Simulation summary

* HgZn2CdS4 (Pm): PBEsol E_form -0.57 eV atom⁻¹
* ZrTeS4 (P2/m), freestanding sheet, 4-layer: MACE-MPA-0+D3(BJ) (machine-learned potential) cleavage energy Ecl 0.27 J/m²
* Rh-Pt compound RhPt4, slab cut parallel to the (110) plane, ~9 Å slab cut parallel to {210} of the cubic parent structure, with Co occupying the outermost Pt sites: PBEsol WF 4.81 eV
* Rb2OsO4 (rubidium osmium oxide) (I-42m), (101) surface, 15.2 Å slab: HSE06 electron affinity 2.17 eV